crystal, symmetry, system, functional, remark, electron work function [eV], experiment
CaZn3Se4, Amm2, "(010) surface, 15.2 Å film", r²SCAN, -, 4.6, -
VSi2, -, "(0001)-oriented film, ~10 Å thick", DFT-LDA, doubtful, 4.4, -
FeCoB2 (1 0 0), Pmn2_1, t_film = 7.5 Å, GGA-PBEsol, -, 5.1, -
MgCuO3 (0001), R-3, t_film = 18.2 Å, r²SCAN, -, 7.7, -
ordered Hf0.5Zr0.5STe, -, "substitutional chlorine impurity at the sulfur site (ClS) (next to 2 Hf and 1 Zr) in a sheet, substituted fraction x = 1/12", optB88-vdW, doubtful, 4.8, -
Ti2CN, R-3m, "(11-20) surface, 9.1 Å film", vdW-DF2, -, 3.6, -
CuRu3 (1 1 1), Pm-3m, t_film = 6.5 Å, vdW-DF-cx, doubtful, 5.0, -
HfZrCN (11-20), R3m, t_film = 4.9 Å, GGA-PBEsol, -, 3.5, -
Co3Cu, I4/mmm, "(100) surface, 3.5 Å film", GGA-PBEsol, -, 4.8, -
Cu2MnSn (0 0 1), Cmcm, t_film = 8.6 Å, GGA-PBEsol, -, 4.4, -
L12 NbCo3, Pm-3m, "(111) surface, 6.2 Å film", GGA-PBEsol, -, 5.0, -
WSiGe (0 1 0), Pmmn, t_film = 12.0 Å, r²SCAN, -, 4.6, -
ordered Sb2S0.5SeTe1.5, -, "substitutional arsenic impurity at the selenium site (AsSe) (6-fold site) in a sheet, substituted fraction x = 1/4", HSE, doubtful, 5.2, -
SnMoS4, Cm, "ultrathin sheet, 1L", PBE+D3(BJ), -, 5.9, -
RuNiGeSi (0 1 0), Pmn2_1, t_film = 16.5 Å, GGA-PBEsol, -, 4.6, -
TiPtSi2 (1 0 0), Pmn2_1, t_film = 5.3 Å, GGA-PBE, -, 4.3, -
ordered MoSe0.25S0.75Te, -, "neutral molybdenum vacancy defect (VMo) (next to 3 S and 3 Te) in a sheet, 36 atoms/cell", DFT-LDA, doubtful, 5.6, -
Ga3PAsSb, Imm2, "(100) surface, 6.2 Å film", GGA-PBE, doubtful, 4.7, -
β-FeB (0 0 1), -, t_film = 5.9 Å, GGA-PBEsol, -, 4.8, FeB (Pnma): work function = 3.6 eV
NbC, -, "(0001)-oriented film, thickness of about 9 Å, with substitution of the outermost Nb by Al", GGA-PBEsol, -, 5.0, -
CoGe, -, "(100)-oriented film, thickness of about 11 Å, with substitution of the outermost Co by Pt", GGA-PBE, -, 5.1, -
L10 NiFe (1 1 0), P4/mmm, t_film = 8.9 Å, GGA-PBE, -, 4.6, -
Zn2Al3 (0 1 0), Immm, t_film = 14.2 Å, GGA-PBEsol, -, 4.1, -
B1 HfN (0 0 1), -, t_film = 6.8 Å, GGA-PBE, -, 2.3, HfN (Fm-3m): work function = 3.7 eV
Y2CH2 (11-20), P-3m1, t_film = 5.4 Å, revPBE, doubtful, 2.4, -
NaCl-type InTe (1 1 0), -, t_film = 6.7 Å, GGA-PBE, -, 4.5, -
Y2AlSi2 (1 0 0), Immm, t_film = 4.1 Å, GGA-PBEsol, -, 3.6, -
GeSb2Se4 (11-20), R-3m, t_film = 5.7 Å, GGA-PBEsol, doubtful: the cell's symmetry or starting geometry may have kept it from a lower structure, 5.1, -
C14 Be2V (10-10), -, t_film = 3.8 Å, GGA-PBEsol, -, 4.5, -
MnP-type CrP (0 1 0), -, t_film = 9.1 Å, GGA-PBEsol, doubtful, 4.6, -
HfTaNb2N4 (11-20), P3m1, t_film = 7.5 Å, GGA-PBE, -, 4.0, -
HgIn (11-20), R-3m, t_film = 11.1 Å, PBE+D3, -, 3.8, -